{"formula": "RhAuSn2", "sg": "P-3m1", "xc": "DFT (r2SCAN)", "E_form [eV/atom]": -0.34}